Simulation summary

A Ga atom (bonded to 5 O; 3.46 Å from the defect) at an O vacancy (charge +2; the missing O was bonded to 2 In and 1 Ga; nearest metals In at 2.0 Å, In at 2.3 Å, Ga at 2.5 Å, In at 3.1 Å and In at 3.4 Å) in amorphous In-Ga-Zn oxide (In:Ga:Zn = 2:1:1) was studied in r2SCAN (remark: such values missed their lab check; a learned potential made the glass; includes a lasting rearrangement of the glass), where its ⁷¹Ga NMR quadrupolar coupling parameter C_Q equals -22.2 MHz and its EFG asymmetry parameter η equals 0.61.

Within HSE06, an O vacancy with added F near the interface of SiO2 on Si0.75Ge0.25(001) strained to Si (0.4 Å into the amorphous SiO2 from interface 1) (remark: one site in one model; its depth differs with its charge; not checked against measurements) is found to have a fluorine binding energy relative to the interstitial 5.3 Å inside amorphous SiO₂, with the Fermi level at the Si₀.₇₅Ge₀.₂₅ conduction band minimum (positive if bound) of 0.31 eV.

the elementary step CuI* → Cu* + I* on the Al-terminated θ-CuAl₂(001) surface pre-covered with 6.8 CH₃ per nm² (slab cell with a surface area of 1.46 nm²) was studied in harmonic transition-state theory on r²SCAN+rVV10//rev-vdW-DF2 (remark: the same calculation in rev-vdW-DF2 missed its lab check on clean surfaces' barriers; the surface itself rearranges; the layer rearranges into a higher form than its reference, and a lower one may exist; no saddle, as the path falls straight to the products), where its log10 of the forward rate constant in s⁻¹ at 200 °C equals 12.2, its log10 of the forward rate constant in s⁻¹ at 300 °C equals 12.2, its log10 of the forward rate constant in s⁻¹ at 400 °C equals 12.2 and its log10 of the reactive sticking coefficient at 300 °C, neglecting site blocking by the layer equals 0.0.

An Os atom occupying a Ga lattice site (Os_Ga) in zinc-blende gallium phosphide (M_tot = 1 μ_B at q = 0, M_tot = 2 μ_B at q = -1) was studied in DD-r²SCAN (remark: the spin is unsure; such barriers missed their lab check, and real ones can be far lower), where its Marcus electron-capture barrier, q = 0 equals 0.59 eV.